crystal & system & method & remark & result \\
\hline
α-cristobalite SiO2(101) with 4.9 single silanols per nm² & etch step (*CH2)SiF2(CH3) + HF(g) → *CH3 + SiF3(CH3)(g) (HF breaking the last Si-C back bond), 1.63 nm² cell & RPBE//r2SCAN+rVV10 & r2SCAN+rVV10 missed its lab check on barriers & activation barrier (from the adsorbed state) 1.96 eV; transition-state energy (relative to the separated reactants) 1.65 eV; reverse barrier (from the adsorbed products) 3.02 eV \\
gas-phase dissociative electron attachment e⁻ + Me2C=CH2 → CH3C(CH)CH3⁻ + H & parent molecule: isobutene & PBE0-D3(BJ)//ωB97X-D3(BJ) & not checked against measurements & thermochemical threshold energy at 0 K 4.06 eV \\
the gas-phase abstraction SiH3N(CH3)2 + Cl → SiH3N(CH2)(CH3) + HCl & - & collision theory for hard spheres 5 Å across & not checked against measurements; no saddle was found, and the real rate may be far lower & log10 of an upper bound on the rate constant in cm³ molecule⁻¹ s⁻¹ (100 °C, high-pressure limit) -9.3; log10 of an upper bound on the rate constant in cm³ molecule⁻¹ s⁻¹ (200 °C, high-pressure limit) -9.3; log10 of an upper bound on the rate constant in cm³ molecule⁻¹ s⁻¹ (300 °C, high-pressure limit) -9.3; log10 of an upper bound on the rate constant in cm³ molecule⁻¹ s⁻¹ (400 °C, high-pressure limit) -9.2 \\
Ru(0001)-(2×2) with 0.25 ML of O in hcp sites & Si atom (bonded to C and 3 Cl) of intact adsorbed Si(nPr)Cl3, at a coverage of 0.99/nm² & r2SCAN ΔSCF on r2SCAN+rVV10 geometries & not checked against measurements; at best metastable, as a reacted form is lower & core-level Si 2p3/2 binding-energy shift (relative to Si bonded to C and 3 Cl in gaseous Si(nPr)Cl3, after adding the adsorbate-free surface's work function) -0.92 eV; initial-state part of the Si 2p3/2 shift (relative to Si bonded to C and 3 Cl in gaseous Si(nPr)Cl3, after adding the adsorbate-free surface's work function) 1.02 eV; final-state (screening) part of the Si 2p3/2 shift (relative to Si bonded to C and 3 Cl in gaseous Si(nPr)Cl3, after adding the adsorbate-free surface's work function) -1.94 eV \\
ferroelectric orthorhombic HfO$_{2}$ & O-site C paired with a H interstitial defect (C$_\text{O}$–H$_\text{i}$), charge -1, at a 4-fold site of O, C1 symmetry, local vibrational mode: the 2nd highest of 3, a bend or wag of H across its bond to C & r2SCAN meta-GGA & - & harmonic wavenumber 1024 cm-1 \\
ZnO & Zn-site Ga paired with Zn-site Sn (GaZn–SnZn), charge +1, atom: Ga with 4 O at 1.84 to 1.87 Å, part of the defect & PBEsol ΔSCF on r2SCAN geometries & such values missed their lab check, which had only other elements & core-level Ga 2p binding-energy shift (relative to Ga on Zn's site at charge +1) -0.10 eV \\
amorphous InGaZnO4 & Ga atom (bonded to 4 O; 3.89 Å from the defect) at an O vacancy holding one H (charge -1; as H on metal; the missing O was bonded to 2 Ga and 1 Zn; nearest metals In at 2.0 Å, In at 2.1 Å, In at 2.4 Å, Ga at 2.8 Å and Ga at 3.5 Å) & HSE06 on r2SCAN geometries & such values missed their lab check; a learned potential made the glass; it may ionize in a larger cell; metals trap two of the electrons, and in HSE06 such forms are almost never as stable as charge +1 & quadrupole coupling C_Q of ⁷¹Ga -27.0 MHz \\
pristine Mo(110) & reaction HfCl4 → HfCl3* + Cl*, surface cell area 1.12 nm², p = 10 Pa & transition-state theory on optB88-vdW//r2SCAN+rVV10 & r2SCAN+rVV10 missed its lab check on sticking probabilities; an unconfirmed saddle; the product is barely a minimum; with estimated vibrations & log10 of the reverse rate constant in s⁻¹ (250 °C) 12.7 \\